| crystal | space group | method | result |
|---|---|---|---|
| Heusler AlMnNi$_{2}$ | - | DFT-r2SCAN | mean on site force constant (Ni) 132 N/m; mean on site force constant (Mn) 172 N/m; mean on site force constant (Al) 144 N/m |
| triclinic LaBN$_{2}$ | #2 | DFT-r2SCAN | mean on site force constant (La) 178 N/m; mean on site force constant (B) 494 N/m; mean on site force constant (N) 327 N/m |
| half-Heusler CdLiSb | - | r2SCAN+rVV10 | mean on site force constant (Li) 25 N/m; mean on site force constant (Cd) 65 N/m; mean on site force constant (Sb) 104 N/m |
| orthorhombic Li$_{2}$SiO$_{3}$ | #36 | DFT-r2SCAN | mean on site force constant (Li) 77 N/m; mean on site force constant (Si) 753 N/m; mean on site force constant (O) 319 N/m |